First-principles data

With r2SCAN meta-GGA, we obtain for Mn1 O4 Zr1 (I41md, #109) a shear modulus of elasticity of 99 GPa and an E-modulus of 258 GPa.
With r2SCAN meta-GGA, we obtain for La2Pt5Bi (P-3m1) a shear modulus of elasticity of 24 GPa and an E-modulus of 64 GPa.
With DFT (PBEsol), we obtain for Ni2 Pd4 Te1 (P4/mmm, #123) a shear modulus of elasticity of 49 GPa and an E-modulus of 133 GPa.
With r2SCAN meta-GGA, we obtain for SrCo5P3 (Cmcm) a shear modulus of elasticity of 101 GPa and an E-modulus of 253 GPa.
With r2SCAN+rVV10, we obtain for Fe2PdSb6 (P21) a shear modulus of elasticity of 63 GPa and an E-modulus of 155 GPa.
Calculations on Fe2O3 (Imma) with r2SCAN+U yield a shear modulus of elasticity of 62 GPa and an E-modulus of 165 GPa. In experiments on Fe2O3 (hematite, R-3c), the Young's modulus is 275 GPa. In experiments on Fe2O3 (α-alumina structure, R-3c), the shear modulus is 88.2 GPa (single crystal, 300 K, dislocation shear modulus from single-crystal stiffnesses, not isotropic average).
With r2SCAN+U, we obtain for O9 Sn1 V3 (Cc, #9) a shear modulus of elasticity of 26 GPa and an E-modulus of 63 GPa.
With r2SCAN+rVV10, we obtain for barium cyanamide (R-3c, #167) a shear modulus of elasticity of 8 GPa and an E-modulus of 24 GPa.
Calculations on BaZrN2 (I-42d) with r2SCAN meta-GGA yield a shear modulus of elasticity of 30 GPa and an E-modulus of 80 GPa.
With r2SCAN meta-GGA, we obtain for Mg2 S5 V3 (C2/m, #12) a shear modulus of elasticity of 58 GPa and an E-modulus of 144 GPa.
Calculations on YCu2 (Imma) with r2SCAN meta-GGA yield a shear modulus of elasticity of 18 GPa and an E-modulus of 52 GPa.
Calculations on delafossite copper scandium oxide (R-3m, #166) with r2SCAN meta-GGA yield a shear modulus of elasticity of 49 GPa and an E-modulus of 133 GPa.
With r2SCAN+rVV10, we obtain for Sc2CHF (P-3m1, #164) a shear modulus of elasticity of 77 GPa and an E-modulus of 187 GPa.
With r2SCAN meta-GGA, we obtain for Ba1 Pt1 S3 (Pnma, #62) a shear modulus of elasticity of 30 GPa and an E-modulus of 77 GPa.
Calculations on Ni2 Pd3 (R-3m, #166) with DFT (PBEsol) yield a shear modulus of elasticity of 82 GPa and an E-modulus of 217 GPa.
With r2SCAN+U, we obtain for Mo2 O8 Re1 (C2/m, #12) a shear modulus of elasticity of 28 GPa and an E-modulus of 68 GPa.
Calculations on N2 Sc1 V1 (I41/amd, #141) with r2SCAN meta-GGA yield a shear modulus of elasticity of 169 GPa and an E-modulus of 410 GPa.
Calculations on Mg1 Na4 O6 W1 (C2, #5) with r2SCAN+rVV10 yield a shear modulus of elasticity of 66 GPa and an E-modulus of 161 GPa.
With DFT (PBEsol), we obtain for Ti2MnGa5 (P4/mmm) a shear modulus of elasticity of 80 GPa and an E-modulus of 197 GPa.
Calculations on Au1 Mn5 Pd2 (P4/mmm, #123) with r2SCAN meta-GGA yield a shear modulus of elasticity of 55 GPa and an E-modulus of 143 GPa.
Calculations on rutile-type ruthenium dioxide with r2SCAN meta-GGA yield a shear modulus of elasticity of 109 GPa and an E-modulus of 288 GPa.
With r2SCAN meta-GGA, we obtain for Mn3 Pd1 (P63/mmc, #194) a shear modulus of elasticity of 54 GPa and an E-modulus of 138 GPa.
Calculations on CuMgFeRuO6 (P1) with r2SCAN meta-GGA yield a shear modulus of elasticity of 68 GPa and an E-modulus of 179 GPa.
With r2SCAN meta-GGA, we obtain for Al9 Co2 (P21/c, #14) a shear modulus of elasticity of 83 GPa and an E-modulus of 201 GPa.
Calculations on Cu3WO6 (Pa-3) with r2SCAN+U yield a shear modulus of elasticity of 58 GPa and an E-modulus of 153 GPa.
Calculations on Co1 K2 N1 (I4/mcm, #140) with r2SCAN meta-GGA yield a shear modulus of elasticity of 14 GPa and an E-modulus of 36 GPa.
With r2SCAN meta-GGA, we obtain for Ca2CrMn2P2O2 (I4/mmm) a shear modulus of elasticity of 65 GPa and an E-modulus of 151 GPa.
Calculations on post-aragonite barium carbonate with r2SCAN meta-GGA yield a shear modulus of elasticity of 23 GPa and an E-modulus of 63 GPa.
With r2SCAN meta-GGA, we obtain for B4 Mn1 Rh4 Y2 (Fmmm, #69) a shear modulus of elasticity of 95 GPa and an E-modulus of 241 GPa.
Calculations on Al2 Ir1 (Fm-3m, #225) with r2SCAN meta-GGA yield a shear modulus of elasticity of 45 GPa and an E-modulus of 124 GPa.
With r2SCAN meta-GGA, we obtain for BeSnAsP (Cc) a shear modulus of elasticity of 51 GPa and an E-modulus of 124 GPa.
Calculations on bismuth (R-3c, #167) with DFT (PBEsol) yield a shear modulus of elasticity of 14 GPa and an E-modulus of 37 GPa. Experiment gives Bi (R-3m) a shear modulus of 12 GPa and a Young's modulus of 31.7 GPa (298 K).